Relaxed structures from a DFT study of interstitial O near the interface of GeO2 on Ge(001)

They can include metastable forms and reference structures, such as a clean host or a free molecule. Learned potentials proposed many of the starting structures, and made any amorphous part.

A periodic cell (Ge124H6O63), relaxed in r2SCAN:
193
Lattice="11.3532 0 0 0 11.3532 0 0.4811 -0.3806 28.5721" pbc="T T T"
O 4.992 4.837 0.113
H 4.363 9.267 0.068
O 5.905 0.37 0.516
O 3.149 2.83 0.831
O 8.57 8.271 0.778
H 11.136 5.414 0.993
Ge 7.214 1.322 1.265
Ge 2.044 7.429 1.285
Ge 9.769 9.491 1.313
Ge 1.947 1.664 1.452
Ge 4.277 4.029 1.516
Ge 10.165 4.359 1.517
Ge 3.858 9.179 1.49
Ge 7.419 7.14 1.58
Ge 0.195 8.39 2.646
Ge 3.033 11.183 2.705
Ge 8.616 11.202 2.66
Ge 0.167 2.769 2.77
Ge 5.909 2.752 2.794
Ge 2.95 5.638 2.761
Ge 5.731 8.364 2.853
Ge 8.703 5.613 2.972
Ge 10.07 1.275 4.106
Ge 4.477 1.254 4.156
Ge 1.546 4.211 4.206
Ge 10.188 7.045 4.242
Ge 1.513 9.876 4.15
Ge 7.186 9.867 4.171
Ge 7.253 4.16 4.277
Ge 4.402 6.917 4.286
Ge 3.018 2.731 5.541
Ge 8.698 2.707 5.603
Ge 2.959 8.432 5.588
Ge 8.673 8.463 5.571
Ge 0.113 11.259 5.6
Ge 5.823 5.538 5.703
Ge 0.18 5.599 5.683
Ge 5.846 11.262 5.663
Ge 1.567 1.339 6.983
Ge 10.094 4.15 7.041
Ge 7.271 7.03 7.019
Ge 4.393 9.834 7.032
Ge 7.275 1.326 7.064
Ge 4.404 4.107 7.069
Ge 1.594 7.018 7.078
Ge 10.063 9.851 7.053
Ge 2.975 -0.077 8.424
Ge 8.671 5.595 8.433
Ge 8.673 -0.084 8.495
Ge 0.177 2.746 8.453
Ge 5.841 2.719 8.49
Ge 3.017 5.578 8.473
Ge 0.142 8.425 8.47
Ge 5.836 8.43 8.454
Ge 4.381 1.314 9.892
Ge 10.12 1.328 9.896
Ge 1.595 4.16 9.887
Ge 7.261 4.189 9.863
Ge 4.443 7 9.895
Ge 10.074 6.995 9.892
Ge 1.584 9.85 9.864
Ge 7.228 9.862 9.905
Ge 0.19 -0.106 11.306
Ge 5.771 -0.097 11.332
Ge 3 2.749 11.342
Ge 8.704 2.797 11.268
Ge 0.189 5.591 11.286
Ge 5.843 5.567 11.317
Ge 8.645 8.428 11.307
Ge 3.021 8.45 11.289
Ge 7.184 1.438 12.626
Ge 10.168 4.16 12.713
Ge 1.604 7.036 12.696
Ge 7.227 7.003 12.736
Ge 10.109 9.831 12.704
Ge 1.607 1.283 12.764
Ge 4.409 4.191 12.778
Ge 4.381 9.826 12.823
Ge 8.605 -0.015 13.915
Ge 8.772 5.647 14.05
Ge 11.552 2.694 14.162
Ge 5.821 2.776 14.209
Ge 2.975 5.629 14.173
Ge 5.779 8.356 14.235
Ge 11.559 8.41 14.159
Ge 2.987 -0.096 14.302
Ge 9.997 1.259 15.442
Ge 7.411 4.225 15.448
Ge 7.313 9.874 15.355
Ge 1.637 4.141 15.561
Ge 10.167 6.968 15.588
Ge 4.509 1.268 15.702
Ge 1.481 9.853 15.74
Ge 4.176 7.123 15.769
O 6.968 5.502 16.635
Ge 9.132 8.924 16.636
Ge 8.894 2.936 16.827
Ge 10.824 10.796 16.779
Ge 11.339 5.271 16.941
Ge 6.017 11.126 16.948
Ge 3.351 3.038 16.975
O 10.193 3.993 17.34
Ge 2.808 8.501 17.33
O 4.743 4.078 17.401
Ge 5.393 5.726 17.382
H 6.89 0.602 17.89
O 8.288 8.717 18.204
O 8.036 2.574 18.341
H 0.517 5.654 18.302
O 10.772 0.266 18.374
Ge 4.602 9.784 18.421
O 2.561 2.617 18.498
O 1.982 7.451 18.581
O 5.842 6.137 19.085
O 3.893 -0.166 19.243
O 10.546 7.51 19.447
O 1.011 9.735 19.63
Ge 9.086 8.469 19.736
O 5.358 8.842 19.737
Ge 0.852 8.007 19.822
Ge 8.132 3.314 19.936
Ge 11.044 10.854 19.914
O 9.781 3.918 20.097
Ge 2.806 3.103 20.164
O 4.134 4.252 20.231
Ge 6.145 7.423 20.369
O 9.626 9.969 20.472
O 1.327 3.898 20.658
Ge 5.844 4.407 20.707
O 7.866 7.666 20.672
Ge 4.022 0.262 20.925
O 11.623 0.708 20.995
O 3.04 1.678 21.148
O 8.063 1.97 21.084
O 5.701 0.556 21.326
Ge 11.049 3.89 21.307
O 5.943 6.03 21.548
O 1.212 7.592 21.48
O 3.513 10.238 21.865
Ge 6.636 1.825 22.086
O 10.84 5.421 22.079
O 5.857 3.381 22.168
O 5.618 8.252 22.312
O 10.742 2.734 22.575
Ge 11.306 1.089 22.672
Ge 11.722 6.732 22.775
Ge 4.461 9.411 23.077
O 10.13 -0.04 23.244
Ge 6.055 6.813 23.42
O 7.711 6.178 23.604
O 10.36 7.553 23.553
O 1.355 0.984 23.709
O 7.094 1.41 23.701
O 3.461 2.873 23.66
O 4.528 5.959 23.851
O 1.615 6.27 23.913
H 3.876 3.689 23.969
O 3.248 8.547 23.975
O 5.122 10.671 24.082
Ge 9.181 6.642 24.517
Ge 3.16 6.884 24.503
Ge 6.626 0.004 24.606
Ge 2.143 2.263 24.609
O 7.983 10.258 24.599
O 5.988 7.989 24.801
O 1.002 3.55 24.873
Ge 9.572 11 24.881
O 10.074 5.238 25.071
O 10.508 9.7 25.55
H 9.526 0.892 25.744
O 8.626 7.559 25.91
Ge 11.251 4.315 25.969
O 2.817 1.543 26.052
O 6.402 0.612 26.232
O 3.089 6.736 26.248
Ge 6.932 7.881 26.254
O 1.697 10.208 26.481
O 10.386 3.015 26.783
Ge 11.539 9.44 26.908
O 0.465 7.727 26.99
Ge 2.627 0.182 27.104
O 6.283 6.496 27.101
O 0.884 5.099 27.198
O 6.682 9.306 27.236
Ge 1.765 6.618 27.421
O 4.159 10.822 27.541
Ge 5.904 10.864 27.483
O 8.107 4.353 27.632
Ge 9.345 3.226 28.191
Ge 6.909 5.434 28.347
O 10.801 9.95 28.417
O 1.732 0.681 28.522
O 8.587 1.651 28.477

A periodic cell (Ge248H12O127), relaxed in HSE06:
387
Lattice="11.3532 11.3532 0 -11.3532 11.3532 0 0.4811 -0.3806 28.5721" pbc="T T T"
H -7.029 9.311 0.064
H 4.323 9.305 0.061
O -6.341 16.189 0.141
O 5.002 16.196 0.141
O -5.553 11.913 0.565
O 5.822 11.862 0.572
O -2.774 8.243 0.812
O -8.194 14.183 0.85
O -2.768 19.601 0.813
O 3.156 14.181 0.852
H -0.187 5.431 1.022
H -0.184 16.787 1.031
Ge 2.021 7.423 1.293
Ge -1.589 9.479 1.328
Ge -4.154 12.716 1.315
Ge 7.202 12.704 1.315
Ge 2.021 18.778 1.294
Ge -1.584 20.835 1.335
Ge -1.165 4.367 1.526
Ge -7.497 9.169 1.496
Ge 3.856 9.167 1.494
Ge -9.382 13.005 1.456
Ge 1.966 13.005 1.458
Ge -7.078 15.384 1.528
Ge 4.271 15.383 1.529
Ge -1.167 15.724 1.528
Ge -3.899 18.474 1.646
Ge -3.898 7.118 1.658
Ge 0.192 8.386 2.669
Ge -8.302 11.175 2.721
Ge -2.754 11.196 2.659
Ge 3.048 11.171 2.718
Ge 8.606 11.197 2.666
Ge 0.195 19.741 2.674
Ge 0.172 2.749 2.757
Ge 2.934 5.637 2.76
Ge -5.448 14.131 2.839
Ge 0.168 14.103 2.759
Ge 5.904 14.126 2.832
Ge 2.933 16.991 2.763
Ge -5.619 8.36 2.861
Ge 5.736 8.359 2.857
Ge -2.612 5.59 3.021
Ge -2.619 16.947 3.02
Ge -1.285 12.613 4.092
Ge 10.075 12.615 4.095
Ge 1.542 4.193 4.196
Ge -9.832 9.876 4.157
Ge -4.17 9.864 4.175
Ge 1.517 9.872 4.153
Ge 7.184 9.863 4.174
Ge -6.864 12.601 4.17
Ge 4.488 12.597 4.165
Ge 1.541 15.546 4.197
Ge -4.091 4.157 4.306
Ge 4.398 6.91 4.276
Ge -1.14 7.033 4.27
Ge -4.096 15.514 4.314
Ge 4.399 18.263 4.279
Ge -1.143 18.387 4.271
Ge -8.336 14.077 5.537
Ge 3.018 14.073 5.533
Ge -2.64 2.686 5.604
Ge -8.39 8.422 5.589
Ge 2.96 8.418 5.585
Ge -2.68 8.451 5.568
Ge 0.108 11.249 5.595
Ge -2.643 14.039 5.606
Ge -2.681 19.806 5.572
Ge 0.112 22.607 5.6
Ge 0.199 5.577 5.694
Ge -5.5 11.25 5.674
Ge 5.853 11.248 5.671
Ge -5.54 16.896 5.71
Ge 0.198 16.931 5.694
Ge 5.822 16.894 5.702
Ge -1.249 4.131 7.038
Ge -4.081 7.02 7.011
Ge -6.952 9.818 7.03
Ge -1.29 9.838 7.04
Ge 4.4 9.813 7.023
Ge -9.784 12.685 6.972
Ge 1.569 12.678 6.965
Ge -1.249 15.482 7.038
Ge -4.083 18.372 7.011
Ge -1.29 21.196 7.042
Ge 1.607 7 7.077
Ge -4.064 12.659 7.063
Ge 7.291 12.658 7.058
Ge 4.409 15.447 7.05
Ge -6.959 15.454 7.064
Ge 1.61 18.354 7.075
Ge -2.683 5.577 8.416
Ge 5.843 8.409 8.448
Ge -8.377 11.264 8.408
Ge 2.975 11.256 8.4
Ge 0.186 14.073 8.445
Ge -2.683 16.93 8.415
Ge 0.142 19.762 8.447
Ge 0.181 2.724 8.454
Ge 3.008 5.557 8.489
Ge -5.504 8.414 8.451
Ge 0.14 8.405 8.451
Ge -2.672 11.242 8.497
Ge 8.679 11.248 8.5
Ge -5.509 14.064 8.466
Ge 5.85 14.058 8.464
Ge 3.031 16.909 8.465
Ge -4.092 4.172 9.84
Ge -9.771 9.834 9.831
Ge 1.584 9.829 9.831
Ge 4.398 12.64 9.846
Ge -4.094 15.526 9.839
Ge -1.229 1.312 9.891
Ge 1.577 4.137 9.902
Ge -6.897 6.979 9.877
Ge -1.283 6.976 9.864
Ge 4.447 6.98 9.883
Ge -4.111 9.832 9.906
Ge 7.242 9.824 9.896
Ge -6.962 12.658 9.856
Ge -1.224 12.656 9.882
Ge 1.615 15.48 9.865
Ge -1.275 18.328 9.859
Ge -8.329 8.436 11.249
Ge -2.65 14.129 11.236
Ge 0.194 16.918 11.234
Ge 0.191 -0.137 11.288
Ge 3.014 2.72 11.324
Ge -2.659 2.78 11.253
Ge -5.501 5.544 11.301
Ge 5.845 5.544 11.301
Ge 0.134 5.564 11.288
Ge -2.688 8.391 11.309
Ge 3.014 8.431 11.262
Ge 8.663 8.39 11.301
Ge 0.2 11.216 11.286
Ge 5.775 11.226 11.292
Ge -5.571 11.253 11.295
Ge 3.031 14.061 11.306
Ge 1.579 7.009 12.636
Ge 7.196 12.737 12.58
Ge -4.156 12.768 12.599
Ge 1.606 18.355 12.624
Ge 1.621 1.247 12.723
Ge -1.257 4.154 12.746
Ge -4.119 6.97 12.729
Ge 7.245 6.955 12.719
Ge -1.22 9.802 12.696
Ge 10.132 9.789 12.695
Ge 1.648 12.589 12.716
Ge -1.17 15.484 12.657
Ge 4.435 15.493 12.738
Ge 4.417 4.162 12.754
Ge -6.971 9.834 12.756
Ge 4.387 9.81 12.779
Ge -2.727 11.321 13.892
Ge 8.613 11.3 13.89
Ge -2.575 16.924 14.027
Ge 0.205 2.672 14.091
Ge 2.936 5.607 14.099
Ge -5.577 8.371 14.147
Ge 0.24 8.383 14.144
Ge 0.244 14.023 14.073
Ge 2.98 16.957 14.08
Ge 0.242 19.711 14.124
Ge -2.682 5.596 14.161
Ge 5.783 8.335 14.168
Ge -5.527 14.084 14.182
Ge 5.853 14.061 14.159
Ge -8.369 11.218 14.268
Ge 3.005 11.226 14.288
Ge -4.052 9.869 15.312
Ge 7.293 9.851 15.323
Ge -1.245 12.562 15.363
Ge 10.042 12.593 15.373
Ge -3.88 15.445 15.432
Ge 1.602 4.118 15.499
Ge 1.637 15.476 15.476
Ge -1.18 18.282 15.525
Ge -4.099 4.168 15.568
Ge -1.185 6.964 15.556
Ge 4.181 7.077 15.63
Ge 4.264 18.387 15.621
Ge 1.561 9.781 15.744
Ge -6.86 12.591 15.654
Ge 4.522 12.61 15.671
Ge 1.539 21.119 15.713
Ge 9.147 8.899 16.547
Ge -2.197 8.945 16.563
O -4.345 16.712 16.602
Ge -0.454 10.748 16.725
Ge 10.866 10.751 16.714
Ge -2.421 2.877 16.791
Ge -2.327 14.18 16.785
Ge 3.311 3.01 16.903
Ge -0.023 5.266 16.895
Ge -5.339 11.127 16.907
Ge 6.025 11.119 16.932
Ge 3.331 14.395 16.92
Ge 0.004 16.603 16.876
Ge 5.637 16.823 16.882
Ge 5.385 5.661 17.153
O -1.267 4.09 17.306
Ge 2.94 8.443 17.331
O -1.153 15.357 17.331
Ge 2.923 19.75 17.285
O -6.705 15.431 17.371
O 4.505 15.6 17.497
H -4.456 11.987 17.811
H 6.94 11.977 17.807
O 8.368 8.687 18.136
H 0.572 5.636 18.235
O -4.985 6.435 18.184
O -2.94 8.811 18.174
H 0.6 17.012 18.203
O -0.539 11.5 18.345
O 10.835 11.51 18.329
O 8.446 13.52 18.342
O -2.993 13.605 18.322
O 2.533 2.551 18.421
Ge -6.677 9.73 18.394
O 2.525 13.854 18.398
Ge 4.691 9.772 18.482
O 2.075 7.427 18.576
O 2.055 18.774 18.562
O 5.586 6.54 18.653
O -7.408 11.088 19.264
O 3.918 11.15 19.278
O -0.69 7.485 19.355
O -0.724 18.816 19.382
O -5.852 8.746 19.619
O 6.805 15.313 19.598
Ge -4.999 7.233 19.741
Ge -2.16 8.403 19.671
O 1.097 9.709 19.672
O -4.528 15.491 19.68
Ge -2.206 19.731 19.657
O 1.065 21.045 19.657
Ge 0.943 7.979 19.803
O 5.514 8.959 19.84
Ge 8.281 14.387 19.838
Ge -3.101 14.475 19.822
Ge 0.92 19.317 19.793
Ge -0.263 10.784 19.901
Ge 11.069 10.776 19.883
Ge 2.69 3.047 20.081
Ge 6.198 7.369 20.061
Ge 2.638 14.352 20.063
O -1.645 15.354 20.149
O -1.639 3.958 20.162
O 3.935 4.262 20.24
O 3.901 15.53 20.253
O -3.404 7.484 20.447
O 9.664 9.867 20.426
O 1.208 3.822 20.545
O 7.899 7.506 20.489
O -1.632 9.854 20.496
O 1.171 15.166 20.496
Ge 5.54 15.79 20.724
Ge -5.806 15.859 20.828
O -5.71 6.161 20.935
Ge -7.346 11.61 20.913
Ge 3.975 11.63 20.942
O 0.214 0.664 20.963
O 0.213 12.04 20.97
O -8.372 13.002 21.073
O 2.896 12.979 21.096
O -3.321 13.34 21.126
O 8.047 13.294 21.173
Ge -0.345 3.884 21.323
O 5.708 6.193 21.305
O -5.707 12.033 21.33
Ge -0.359 15.244 21.311
O 5.605 12.095 21.351
O 1.224 7.556 21.47
O 1.222 18.91 21.46
O -7.838 10.279 21.912
O 3.51 10.288 21.938
O -0.464 5.393 22.141
Ge -4.762 13.271 22.101
Ge 6.583 13.303 22.125
O -0.455 16.745 22.146
O -5.511 14.844 22.211
O 5.897 14.909 22.186
Ge -0.049 1.058 22.639
O -0.627 2.694 22.554
O -5.681 8.428 22.587
O 5.67 8.438 22.566
Ge -0.061 12.429 22.645
O -0.64 14.063 22.551
Ge 0.408 6.729 22.789
Ge 0.412 18.086 22.783
Ge -6.928 9.526 23.185
Ge 4.431 9.528 23.202
O -1.216 11.306 23.252
O 10.158 11.284 23.252
O -0.932 7.552 23.603
O -0.932 18.904 23.596
O 1.357 1.004 23.667
O 3.41 2.922 23.667
O -3.669 6.428 23.701
Ge 6.087 7.125 23.688
O 1.337 12.363 23.684
O -4.329 12.874 23.723
O 3.432 14.246 23.671
O -3.664 17.746 23.663
Ge -5.253 7.186 23.767
O 6.98 12.919 23.758
O 1.686 6.298 23.897
O 1.697 17.654 23.885
O 4.628 6.136 23.951
O 4.654 17.52 23.963
H 3.925 3.615 24.09
O 3.24 8.642 24.111
O -8.117 8.654 24.114
O -6.293 10.837 24.145
H 3.931 14.961 24.074
O 5.062 10.83 24.172
Ge 2.109 2.267 24.608
Ge -2.136 6.724 24.597
Ge 3.175 6.958 24.556
O -3.402 10.375 24.608
O 7.946 10.4 24.589
Ge -4.762 11.466 24.641
Ge 2.115 13.619 24.611
Ge -2.143 18.061 24.572
Ge 3.177 18.321 24.552
Ge 6.586 11.487 24.656
O 0.951 3.534 24.888
Ge -1.799 11.07 24.885
Ge 9.555 11.072 24.882
O 0.976 14.903 24.89
O -1.33 5.26 25.116
O 6.018 8.175 25.107
O -1.325 16.606 25.101
O -5.327 8.232 25.176
O -0.893 9.781 25.608
O 10.434 9.78 25.63
H -1.814 12.344 25.705
H 9.546 12.356 25.688
Ge -0.137 4.318 25.98
O -2.641 7.623 26.019
O -8.566 12.908 26.047
Ge -0.131 15.674 25.973
O -2.66 18.957 25.99
O 2.788 12.903 26.05
O 3.071 6.721 26.284
O -4.915 12.025 26.287
O 6.441 12.03 26.308
O 3.068 18.075 26.279
Ge -4.273 8.01 26.529
Ge 7.051 7.982 26.476
O -9.682 10.246 26.463
O 1.683 10.232 26.475
O -0.993 3.024 26.797
O -0.983 14.377 26.793
Ge 0.181 9.466 26.913
Ge 0.178 20.826 26.918
O 0.476 7.758 26.956
O 0.479 19.12 26.957
Ge -8.696 11.528 27.082
Ge 2.654 11.526 27.089
O 0.841 5.121 27.194
O 0.833 16.483 27.195
O -4.964 6.609 27.292
O 6.372 6.591 27.268
Ge 1.733 6.627 27.433
O 6.857 9.425 27.435
O -7.155 10.788 27.441
Ge 1.733 17.985 27.431
O -4.467 9.453 27.489
O 4.196 10.793 27.456
Ge -5.418 10.94 27.543
Ge 5.934 10.922 27.544
O -3.254 4.342 27.68
O -3.245 15.699 27.671
Ge -2.007 3.228 28.219
Ge -1.999 14.585 28.213
Ge -4.414 5.416 28.445
Ge -4.412 16.77 28.431
O -0.518 9.926 28.45
O -9.554 12.002 28.523
O 1.791 12.004 28.525
O 8.611 13.012 28.549
O -0.505 21.285 28.462
O -2.737 13.018 28.55
